{"formula": "PbSnZnSe3", "sg": "P3m1", "xc": "r²SCAN", "remark": "doubtful: it relaxed to a cell whose proportions differ from the given one's by over 8%", "mh* (harmonic average over directions) [m_0]": 0.357}
{"formula": "AlYSc₂O₆", "sg": "R3̄", "xc": "GGA-PBEsol", "remark": "doubtful", "mh* (harmonic average over directions) [m_0]": 1.445}
{"formula": "HgLi₂GeTe₂S₂", "sg": "C2", "xc": "r²SCAN", "remark": "doubtful", "mh* (harmonic average over directions) [m_0]": 0.379}
{"formula": "CuPS₃", "sg": "P4₂/mnm", "case": "at a pressure of 1 GPa", "xc": "GGA-PBEsol", "mh* (harmonic average over directions) [m_0]": 1.204}
{"formula": "CrPbLi₂O₄", "sg": "I4̄2m", "xc": "OFR2", "mh* (harmonic average over directions) [m_0]": 0.399, "highest spin moment of any atom [Bohr magnetons]": 1.752}
{"formula": "Zr₃Si₂GeN₈", "sg": "Cm", "case": "at a pressure of 10 GPa", "xc": "r²SCAN", "mh* (harmonic average over directions) [m_0]": 0.812}
{"formula": "RuBi₂TiO₆", "sg": "R3", "xc": "GGA-PBEsol", "mh* (harmonic average over directions) [m_0]": 1.534, "modulus of rigidity (Hill average) [GPa]": 63.33, "VRH-averaged elastic modulus E [GPa]": 167.1, "stiffness matrix element C11 [GPa]": 298.4, "stiffness matrix element C12 [GPa]": 189.6}
{"formula": "SnHg₂SiP₄", "sg": "Aem2", "xc": "mTASK", "remark": "doubtful", "mh* (harmonic average over directions) [m_0]": 0.215}
{"formula": "In₂SeS", "sg": "R3m", "xc": "r2SCAN+D3(BJ)", "mh* (harmonic average over directions) [m_0]": 0.283}
{"formula": "Al₂GaSb₃", "sg": "P3m1", "xc": "WC", "mh* (harmonic average over directions) [m_0]": 0.104}
{"formula": "C₁₄H₁₂F₄Br₂N₂", "sg": "P2₁/c", "xc": "r2SCAN+D4", "remark": "doubtful: the result may owe much to the strain of another method's geometry", "mh* (harmonic average over directions) [m_0]": 9.182}
{"formula": "RbHgTlCl6", "sg": "P312", "case": "on the lattice of CsHgTlCl6", "xc": "r2SCAN+SOC", "remark": "doubtful", "mh* (harmonic average over directions) [m_0]": 5.017}
{"formula": "Ba2BiNbO6", "sg": "I4/m", "xc": "r²SCAN", "mh* (harmonic average over directions) [m_0]": 0.388}
{"formula": "TaAuBr₆", "sg": "R3̄", "xc": "mTASK", "mh* (harmonic average over directions) [m_0]": 0.766}
{"formula": "CdLiAgSiSe₄", "sg": "I4̄", "xc": "GGA-PBEsol", "mh* (harmonic average over directions) [m_0]": 0.876, "modulus of rigidity (Hill average) [GPa]": 15.22, "VRH-averaged elastic modulus E [GPa]": 41.10, "stiffness matrix element C11 [GPa]": 61.66, "stiffness matrix element C12 [GPa]": 42.60}
{"formula": "GaAlSc₆N₈", "sg": "C2", "xc": "LDA", "mh* (harmonic average over directions) [m_0]": 0.460}
{"formula": "PbCuSeF", "sg": "P4/nmm", "xc": "r²SCAN", "mh* (harmonic average over directions) [m_0]": 1.085, "modulus of rigidity (Hill average) [GPa]": 21.86, "VRH-averaged elastic modulus E [GPa]": 59.46, "stiffness matrix element C11 [GPa]": 116.7, "stiffness matrix element C12 [GPa]": 47.94}
{"formula": "scheelite lutetium vanadate", "case": "+1.6% (001) biaxial strain, out-of-plane dimension fixed", "xc": "r²SCAN", "remark": "doubtful", "mh* (harmonic average over directions) [m_0]": 2.252}
{"formula": "C3H6O", "sg": "P21/c", "case": "at 3 GPa", "xc": "LDA", "mh* (harmonic average over directions) [m_0]": 3.864}
{"formula": "Al₄InAs₄Sb", "sg": "I4̄m2", "case": "cell parameters taken from GaAl₄As₄Sb", "xc": "GGA-PBEsol", "mh* (harmonic average over directions) [m_0]": 0.196, "modulus of rigidity (Hill average) [GPa]": 33.51, "VRH-averaged elastic modulus E [GPa]": 87.82, "stiffness matrix element C11 [GPa]": 130.3, "stiffness matrix element C12 [GPa]": 39.88}
{"formula": "methyl cyanide", "sg": "P2₁/c", "xc": "LDA", "remark": "doubtful", "mh* (harmonic average over directions) [m_0]": 2.461}
{"formula": "Al₃GaInP₅", "sg": "R3m", "case": "ε_biax = +1.2% in the (0001) plane", "xc": "r²SCAN", "mh* (harmonic average over directions) [m_0]": 0.354, "E_strained − E_unstrained [meV atom⁻¹]": 3.504, "average in-plane normal stress (+ tensile, − compressive) [GPa]": 2.174}
{"formula": "TaRbP₂O₈", "sg": "C2/m", "case": "under uniaxial strain of +1% in the [001] direction", "xc": "GGA-PBEsol", "remark": "doubtful", "mh* (harmonic average over directions) [m_0]": 3.300}
{"formula": "beta-krypton(II) fluoride", "case": "at a pressure of 2 GPa", "xc": "mTASK", "mh* (harmonic average over directions) [m_0]": 2.018}